DFT results

[PBEsol] ordered In0.125Ga0.375Al0.5P0.75As0.25 (space group Cm): hole mass (harmonic mean over directions) = 0.235 m_e